Calculated properties

[r²SCAN+rVV10] bare α-quartz SiO2(0001), closed by siloxane bridges, band of the umbrella of CH3 bonded to Si (3 modes per cell) at the reacting site after the step SiMe3(NMe2) → SiMe3* + NMe2*, A_cell = 1.4 nm² (remark: not checked against measurements; the product may have lower forms): infrared intensity I⊥ (per cell, field perpendicular to the surface plane) = 17 km/mol
[r²SCAN+rVV10] (0001) surface of β-Si3N4 bearing 6.0 NH2 and 6.0 NH per square nanometer, band of the rock of CH3 bonded to N (mixed with the rock of CH3 bonded to C; the higher in wavenumber of 2 such; 2 modes per cell) at the reacting site before the step N-Hf(NH2)(NEtMe)2* + NH3 → N-Hf(NH2)2(NEtMe)* + HNEtMe (earlier: Hf(NEtMe)4 binds at N-H and loses NEtMe as HNEtMe, then NH3 replaces the grafted group's NEtMe with NH2, releasing HNEtMe), A_cell = 1.5 nm² (remark: not checked against measurements): infrared intensity I⊥ (per cell, field perpendicular to the surface plane) = 13 km/mol
[rev-vdW-DF2] otherwise H-terminated Si(110), band of the bend of SiH bonded to three Si (8 modes per cell) at the reacting site after the step GaCl3(g) → GaCl2* + Cl* (at two bonded surface atoms (bare Si and bare Si)), A_cell = 1.3 nm² (remark: not checked against measurements; the product may have lower forms): infrared intensity I⊥ (per cell, field perpendicular to the surface plane) = 3.8 km/mol